{"formula": "Pd2Pt2Co", "sg": "I4/mmm", "case": "at 5 GPa", "xc": "v2-sregTM", "density of states N(E) averaged over approximately EF ± 0.2 eV [states/eV per atom]": 1.177, "spin polarisation of the electronic states near the Fermi level [%]": -23.00, "largest single-site spin moment (m_max) [Bohr magnetons]": 2.029}
{"formula": "PbHgCu2S2Te2", "sg": "Fmm2", "xc": "DFT-PBEsol", "atomic volume [Å³ per atom]": 25.8}